First-principles data

hydrogen-free a-SiOC containing 9 at.% carbon (Si42C10O64 cell), one Cl2 molecule; transition-state theory on rev-vdW-DF2 on r2SCAN+rVV10 geometries (remark: not checked against measurements; the glass is a bond-switching model; may hold only below about 10^2 Pa; for the intact gas, which may also react with the glass; may be too low, as a cell with no path isn't counted; uncertain by an order of magnitude or more; a real film may be far more permeable; in some cells the top is approximate, as no saddle converged); log10 of the permeation coefficient in mol/(m·s·Pa) (low-pressure limit, 25 °C, median of 4 cells): -33.2
a-SiO2 after densification, one He atom, bottleneck of one cell, ring = 8 Si + 8 O, d(bottleneck center–nearest atom) = 1.96 Å in the unperturbed host, guest–host d_min = 2.23 Å for He···O; transition-state theory on r2SCAN+rVV10 (remark: not checked against measurements; the glass is a bond-switching model; uncertain by an order of magnitude or more; a real film may be far more permeable); base-10 logarithm of the gas permeability of that cell in mol/(m·s·Pa) at 25 °C in the dilute limit: -18.9; base-10 logarithm of the gas permeability of that cell in mol/(m·s·Pa) at 200 °C in the dilute limit: -16.8; base-10 logarithm of the gas permeability of that cell in mol/(m·s·Pa) at 400 °C in the dilute limit: -15.7; base-10 logarithm of the gas permeability of that cell in mol/(m·s·Pa) at 900 °C in the dilute limit: -14.6
porous carbon-doped oxide (SiCOH) with a methyl-to-silicon ratio of 2:3 (Si27C18O45H54 supercell), one He atom, in the limiting constriction of one cell, whose centre lies 2.95 Å from the nearest atom of the undistorted network, shortest contact 2.98 Å for He···H; transition-state theory on r2SCAN+rVV10 (remark: not checked against measurements; the glass is a bond-switching model; may be far too high, as there is hardly a barrier; the top is approximate, as no saddle converged; uncertain by an order of magnitude or more; a real film may be far more permeable); base-10 logarithm of the gas permeability of that cell in mol/(m·s·Pa) at 25 °C in the dilute limit: -11.8; base-10 logarithm of the gas permeability of that cell in mol/(m·s·Pa) at 200 °C in the dilute limit: -11.8; base-10 logarithm of the gas permeability of that cell in mol/(m·s·Pa) at 400 °C in the dilute limit: -11.8
phosphosilicate glass with one P to eight Si (modelled as Si32P4O74), one CO molecule; transition-state theory on r2SCAN on r2SCAN+rVV10 geometries (remark: not checked against measurements; the glass is a bond-switching model; uncertain by an order of magnitude or more; a real film may be far more permeable; in some cells what the saddle joins is unconfirmed, or the top is approximate, as no saddle converged); log10 of the permeation coefficient in mol/(m·s·Pa) (low-pressure limit, 25 °C, median of 5 cells): -33.2; log10 of the permeation coefficient in mol/(m·s·Pa) (low-pressure limit, 200 °C, median of 5 cells): -26.7; log10 of the permeation coefficient in mol/(m·s·Pa) (low-pressure limit, 400 °C, median of 5 cells): -23.4; log10 of the permeation coefficient in mol/(m·s·Pa) (low-pressure limit, 900 °C, median of 5 cells): -19.9
hydrogen-containing amorphous carbon (36 at.% H, cell formula C96H54), one HF molecule, in the bottleneck ring (26 C) of one supercell, centered 1.44 Å from the nearest atom of the undistorted network, nearest contact 1.64 Å (H–C); transition-state theory on r2SCAN+rVV10 (remark: not checked against measurements; the glass is a bond-switching model; may hold only below about 10^2 Pa; uncertain by an order of magnitude or more; a real film may be far more permeable); base-10 logarithm of the gas permeability of that cell in mol/(m·s·Pa) at 25 °C in the dilute limit: -29.5